Relaxed structures from a DFT study of the aqueous cleavage of the Si-O bond of SiF3-OHf(OH)3 (a cluster model of a silicate of Hf) by F⁻; 3 further explicit waters

They can include metastable forms and fragments. Learned potentials proposed many of the starting structures.

The reactants' complex (4 F, 9 H, 1 Hf, 7 O and 1 Si atoms, charge -1, singlet), relaxed in B3LYP-D4 in a continuum of water:
22
pbc="F F F"
O -1.839 0.556 -0.064
Hf -0.44 -0.737 1.241
O -1.901 -2.141 1.158
O -1.168 0.246 2.861
O 0.424 -1.124 -0.635
Si 1.501 -1.302 -1.743
F 1.205 -0.518 -3.104
F 2.986 -0.886 -1.324
F 1.656 -2.825 -2.219
F 1.551 1.97 -1.094
O 0.918 -1.907 2.179
O -0.777 1.839 -2.099
O 0.943 1.038 1.071
H -2.413 1.182 0.403
H -2.751 -1.992 0.722
H -0.908 1.119 3.181
H 1.007 -1.956 3.14
H -1.463 1.045 -0.862
H 0.173 1.91 -1.768
H -0.736 1.263 -2.877
H 1.222 1.447 0.148
H 0.81 1.774 1.686

The products' complex (4 F, 9 H, 1 Hf, 7 O and 1 Si atoms, charge -1, singlet), relaxed in B3LYP-D4 in a continuum of water:
22
pbc="F F F"
O -0.751 1.218 0.976
Hf 0.907 -0.293 1.619
O 1.654 0.266 -0.251
O -0.199 -1.766 0.178
O -0.518 -0.945 2.917
Si -1.178 0.451 -2.765
F -1.58 -0.738 -3.889
F -0.861 1.736 -1.645
F -2.661 0.303 -2.082
F -1.012 1.54 -3.974
O 1.722 1.197 2.713
O 0.093 -0.437 -2.208
O 2.291 -1.685 2.088
H -0.822 1.445 0.019
H 2.142 1.099 -0.312
H -0.243 -1.49 -0.768
H 1.333 2.079 2.79
H -1.096 -2.031 0.434
H 0.715 -0.022 -1.532
H -1.429 -1.221 2.759
H -1.653 1.066 1.296
H 3.144 -1.773 1.641

An intermediate (4 F, 9 H, 1 Hf, 7 O and 1 Si atoms, charge -1, singlet), relaxed in B3LYP-D4 in a continuum of water:
22
pbc="F F F"
O -2.329 -0.678 0.215
Hf -0.464 -1.067 -0.538
O -0.228 -3.01 -0.021
O 0.345 -0.661 1.647
O -0.008 0.908 -0.683
Si 0.942 2.185 -0.424
F 1.912 2.309 0.894
F 2.295 1.462 -1.257
F -0.267 3.048 0.451
F 1.008 3.421 -1.496
O -0.934 -1.444 -2.466
O -1.592 1.204 2.127
O 1.829 -1.155 -0.948
H -2.915 -1.389 0.51
H 0.422 -3.464 0.529
H 0.294 -1.425 2.242
H -1.173 -0.751 -3.097
H -1.213 1.922 1.581
H -2.035 0.611 1.473
H -0.246 0.034 2.039
H 2.184 -1.797 -1.582
H 2.175 -0.266 -1.196

An intermediate (4 F, 9 H, 1 Hf, 7 O and 1 Si atoms, charge -1, singlet), relaxed in B3LYP-D4 in a continuum of water:
22
pbc="F F F"
O 1.636 -0.326 1.28
Hf 0.096 1.351 0.878
O 1.62 2.568 1.372
O 0.878 1.121 -1.223
O -0.969 -0.473 0.227
Si -0.861 -1.941 -0.892
F -2.475 -1.688 -1.374
F -0.749 -3.337 -1.848
F 0.784 -2.151 -0.386
F -1.384 -2.878 0.432
O -0.759 1.148 2.685
O -0.264 -0.908 -2.187
O -1.191 2.723 0.156
H 1.443 -1.102 0.693
H 2.507 2.312 1.658
H 0.456 0.308 -1.702
H -1.445 0.537 2.983
H 1.84 1.042 -1.321
H -0.98 -0.624 -2.772
H -1.633 -0.677 0.903
H 2.575 -0.112 1.167
H -1.125 3.107 -0.729

An intermediate (4 F, 9 H, 1 Hf, 7 O and 1 Si atoms, charge -1, singlet), relaxed in B3LYP-D4 in a continuum of water:
22
pbc="F F F"
O 1.718 1.97 -1.072
Hf 0.582 0.323 -1.06
O -0.506 -1.7 -0.821
O 0.865 0.069 1.189
O -1.218 1.017 -0.523
Si -2.303 0.965 0.698
F -2.226 2.641 1.032
F -3.903 1.15 0.365
F -2.567 -0.761 0.492
F 2.519 -1.808 1.382
O 0.417 0.178 -3.048
O -1.73 0.595 2.239
O 2.273 -1.131 -0.942
H 1.942 2.537 -0.322
H -0.041 -2.444 -0.407
H 1.477 -0.694 1.453
H -0.065 -0.475 -3.572
H 0.071 0.075 1.764
H -1.556 1.383 2.775
H -1.335 -1.548 -0.301
H 3.11 -0.853 -1.343
H 2.476 -1.488 0.023

An intermediate (4 F, 9 H, 1 Hf, 7 O and 1 Si atoms, charge -1, singlet), relaxed in B3LYP-D4 in a continuum of water:
22
pbc="F F F"
O 0.307 -1.5 1.883
Hf 1.038 0.211 1.064
O 1.601 1.529 -0.371
O 2.12 -1.28 -0.399
O -0.766 -0.258 -0.548
Si -1.064 -0.33 -2.188
F -0.922 0.992 -3.136
F 0.586 -0.671 -2.478
F -2.702 -0.002 -1.961
F -1.446 -1.739 -2.92
O 2.64 0.361 2.268
O -2.647 0.339 1.273
O -0.302 1.417 2.047
H -0.12 -2.255 1.459
H 1.617 1.463 -1.334
H 2.035 -2.213 -0.146
H 3.358 0.997 2.139
H 1.688 -1.199 -1.279
H -1.889 0.841 1.678
H -1.583 -0.099 0.002
H -3.283 1.015 0.995
H -0.265 2.38 1.95

An intermediate (4 F, 9 H, 1 Hf, 7 O and 1 Si atoms, charge -1, singlet), relaxed in B3LYP-D4 in a continuum of water:
22
pbc="F F F"
O -1.716 0.96 -1.397
Hf -1.22 -0.715 -0.421
O -3.062 -1.435 -0.121
O -0.365 -2.163 1.076
O 1.018 0.006 -0.454
Si 1.938 1.44 -0.449
F 2.919 1.681 0.838
F 0.666 2.207 0.412
F 3.183 0.63 -1.256
F -0.322 -0.991 3.224
O -0.65 -1.905 -1.931
O 1.865 2.565 -1.663
O -1.163 0.55 1.45
H -1.535 1.882 -1.173
H -3.275 -2.322 0.199
H 0.478 -2.587 0.853
H 0.174 -1.884 -2.436
H -0.28 -1.773 2.035
H 1.191 3.248 -1.536
H 1.532 -0.731 -0.823
H -0.55 1.302 1.309
H -0.825 0.036 2.266

A reactant or product on its own (3 F, 3 H, 1 Hf, 4 O and 1 Si atoms, singlet), relaxed in B3LYP-D4 in a continuum of water:
12
pbc="F F F"
O 0.422 1.47 -1.947
Hf 0.91 0.446 -0.334
O 1.744 1.639 0.995
O 2.151 -1.01 -0.812
O -0.768 -0.358 0.479
Si -2.12 -1.032 0.88
F -2.247 -2.543 0.387
F -3.399 -0.286 0.289
F -2.351 -1.082 2.456
H 0.527 2.418 -2.11
H 2.62 1.568 1.4
H 2.51 -1.23 -1.683
